First-principles data

Task: estimate the PBE result for neutral Ge_Mo in ordered W0.5Mo0.5Ge0.5Si1.5 in P4mm, #99 (24-atom supercell).
Answer: mean radial shift ⟨Δr⟩ of the defect's first neighbours (negative if inward) 0.064 Å and maximum atomic displacement in the host lattice 0.097 Å

Q: What does PBEsol give for neutral V_Ge (next to 4 Ge) in ordered Sn0.25Ge0.75 in P63mc, #186 (32-atom supercell)?
A: The mean radial shift ⟨Δr⟩ of the defect's first neighbours (negative if inward) is -0.582 Å and the maximum atomic displacement in the host lattice is 2.063 Å.

Q: What does r²SCAN give for neutral V_Ti in HfTi2C3 in P-3m1, #164 (24-atom supercell)?
A: The mean radial shift ⟨Δr⟩ of the defect's first neighbours (negative if inward) is 0.081 Å and the maximum atomic displacement in the host lattice is 0.082 Å.

Task: estimate the PBE result for neutral Si_Sn (site 2 of 2) in Sn4Ge2HfSiO16 in Fmmm, #69 (24-atom supercell).
Answer: mean radial shift ⟨Δr⟩ of the defect's first neighbours (negative if inward) -0.173 Å and maximum atomic displacement in the host lattice 0.228 Å

Task: estimate the r²SCAN result for neutral V_Pt (4-fold site) in ScTaPt2Ga2 in Pmc21, #26 (24-atom supercell).
Answer: mean radial shift ⟨Δr⟩ of the defect's first neighbours (negative if inward) -0.578 Å and maximum atomic displacement in the host lattice 1.025 Å

Task: estimate the LDA result for a neutral N vacancy (site 1 of 2) in Hf5CN4 in R-3m (30-atom cell).
Answer: mean radial shift ⟨Δr⟩ of the defect's first neighbours (negative if inward) 0.060 Å and maximum atomic displacement in the host lattice 0.077 Å

Task: estimate the PBEsol result for neutral v_N (site 5 of 8) in Al3V3N8 in Pm, #6 (28-atom supercell).
Answer: mean radial shift ⟨Δr⟩ of the defect's first neighbours (negative if inward) 0.010 Å and maximum atomic displacement in the host lattice 0.209 Å

Q: What does PBE give for neutral V_Sb in ordered ZrCoP0.5Sb0.5 in R3m, #160 (24-atom supercell)?
A: The mean radial shift ⟨Δr⟩ of the defect's first neighbours (negative if inward) is 0.058 Å and the maximum atomic displacement in the host lattice is 0.069 Å.

Task: estimate the PBEsol result for neutral Co_In in shandite Co3InSnS2 (28-atom supercell).
Answer: mean radial shift ⟨Δr⟩ of the defect's first neighbours (negative if inward) -0.030 Å and maximum atomic displacement in the host lattice 0.045 Å

Task: estimate the PBE result for neutral V_Hg in NaLiHg in P-6m2, #187 (36-atom supercell).
Answer: mean radial shift ⟨Δr⟩ of the defect's first neighbours (negative if inward) 0.006 Å and maximum atomic displacement in the host lattice 0.026 Å

Task: estimate the PBE result for a neutral As vacancy (site 3 of 3) in Al6PAs3Sb2 in Cm (36-atom cell).
Answer: mean radial shift ⟨Δr⟩ of the defect's first neighbours (negative if inward) -0.268 Å and maximum atomic displacement in the host lattice 0.455 Å

Q: What does PBEsol give for neutral In_Al in ordered In0.5Al0.5P0.5Sb0.5 in Pmm2, #25 (32-atom supercell)?
A: The mean radial shift ⟨Δr⟩ of the defect's first neighbours (negative if inward) is 0.138 Å and the maximum atomic displacement in the host lattice is 0.147 Å.